Calculated properties

* AlN, scandium-sulfur pair (ScAl–SN), charge +1: DFT-r2SCAN (remark: such values missed their lab check, which had only other elements) initial-state E_B(defective) − E_B(pristine) for Al 2p, averaged over 3 atoms 2.8 Å from the defect center 0.71 eV, initial-state E_B(defective) − E_B(pristine) for Al 2p, averaged over 3 atoms 3.7 Å from the defect center 0.46 eV, Al 2p binding energy shift relative to defect-free bulk in the initial-state approximation (single atom 4.3 Å from the defect centre) 0.66 eV, Al 2p binding energy shift relative to defect-free bulk in the initial-state approximation (single atom 5.6 Å from the defect centre) 0.74 eV
* α-Al2O3 in R-3c, C on Al's site next to Y on Al's site, charge +1: DFT-r2SCAN (remark: such values missed their lab check, which had only other elements) Al 2p binding energy shift relative to defect-free bulk in the initial-state approximation (single atom 3.0 Å from the defect centre) 0.80 eV, Al 2p binding energy shift relative to defect-free bulk in the initial-state approximation (single atom 4.2 Å from the defect centre) 0.63 eV, Al 2p binding energy shift relative to defect-free bulk in the initial-state approximation (single atom 4.4 Å from the defect centre) 0.68 eV